rhombohedral sodium samarium telluride (NaSmTe2) (R-3m) was studied in r²SCAN, where its hole Fröhlich polaron binding energy equals 31 meV and its electron Fröhlich polaron binding energy equals 30 meV. zinc-blende gallium mononitride (F-43m) was studied in r²SCAN, where its hole Fröhlich polaron binding energy equals 87 meV and its electron Fröhlich polaron binding energy equals 38 meV. monoclinic iridium antimonide (IrSb2) (P2_1/c) was studied in r²SCAN, where its hole Fröhlich polaron binding energy equals 4 meV and its electron Fröhlich polaron binding energy equals 7 meV. monoclinic CdCu2SiTeS3 (Cm) was studied in r²SCAN, where its hole Fröhlich polaron binding energy equals 23 meV and its electron Fröhlich polaron binding energy equals 10 meV. triclinic lutetium zirconium oxide (Lu4Zr3O12) (P1) was studied in r²SCAN, where its hole Fröhlich polaron binding energy equals 567 meV and its electron Fröhlich polaron binding energy equals 417 meV. α-stannous sulfide was studied in r²SCAN, where its hole Fröhlich polaron binding energy equals 21 meV and its electron Fröhlich polaron binding energy equals 15 meV. Within r²SCAN, tetragonal ordered PbZr0.5Ti0.5O3 (I4mm) is found to have a hole Fröhlich polaron binding energy of 112 meV and an electron Fröhlich polaron binding energy of 164 meV. chalcopyrite GaAs0.5P0.5 was studied in r²SCAN, where its hole Fröhlich polaron binding energy equals 8 meV and its electron Fröhlich polaron binding energy equals 4 meV. Within r²SCAN, orthorhombic SrSi2O5 (Cmce) is found to have a hole Fröhlich polaron binding energy of 433 meV and an electron Fröhlich polaron binding energy of 159 meV. Ag2CdSnS4 (Pmn21) was studied in r²SCAN, where its hole Fröhlich polaron binding energy equals 26 meV and its electron Fröhlich polaron binding energy equals 11 meV. Within r²SCAN, triclinic lithium aluminum molybdate (P-1) is found to have a hole Fröhlich polaron binding energy of 611 meV and an electron Fröhlich polaron binding energy of 521 meV. wurtzite-derived Zn2PN3 was studied in r²SCAN, where its hole Fröhlich polaron binding energy equals 109 meV and its electron Fröhlich polaron binding energy equals 65 meV. Within r²SCAN, monoclinic Sb2AsS2 (C2/m) is found to have a hole Fröhlich polaron binding energy of 16 meV and an electron Fröhlich polaron binding energy of 14 meV. orthorhombic SrSi6N8 (Imm2) was studied in r²SCAN, where its hole Fröhlich polaron binding energy equals 200 meV and its electron Fröhlich polaron binding energy equals 201 meV. Within r²SCAN, tetragonal cesium magnesium arsenide (CsMgAs) (P4/nmm) is found to have a hole Fröhlich polaron binding energy of 38 meV and an electron Fröhlich polaron binding energy of 25 meV. Within r²SCAN, hexagonal dilithium peroxide is found to have a hole Fröhlich polaron binding energy of 530 meV and an electron Fröhlich polaron binding energy of 247 meV. wurtzite BP (P63mc) was studied in r²SCAN, where its hole Fröhlich polaron binding energy equals 1 meV and its electron Fröhlich polaron binding energy equals 1 meV. orthorhombic copper selenophosphate (Pmn2_1) was studied in r²SCAN, where its hole Fröhlich polaron binding energy equals 3 meV and its electron Fröhlich polaron binding energy equals 1 meV. Within r²SCAN, monoclinic Ba2GeSe4 (P2_1/m) is found to have a hole Fröhlich polaron binding energy of 48 meV and an electron Fröhlich polaron binding energy of 36 meV. Within r²SCAN, rhombohedral lithium strontium tantalum oxide (LiSr3TaO6) (R-3c) is found to have a hole Fröhlich polaron binding energy of 379 meV and an electron Fröhlich polaron binding energy of 223 meV. cubic ordered Ga0.875Al0.125As (F-43m) was studied in r²SCAN, where its hole Fröhlich polaron binding energy equals 6 meV and its electron Fröhlich polaron binding energy equals 2 meV. Within r²SCAN, cubic stannic sulfide (Fd-3m) is found to have a hole Fröhlich polaron binding energy of 57 meV and an electron Fröhlich polaron binding energy of 35 meV. orthorhombic antiperovskite Sr3SiO was studied in r²SCAN, where its hole Fröhlich polaron binding energy equals 17 meV and its electron Fröhlich polaron binding energy equals 15 meV. Within r²SCAN, tetragonal SrTiO3 (I4/mcm) is found to have a hole Fröhlich polaron binding energy of 275 meV and an electron Fröhlich polaron binding energy of 180 meV.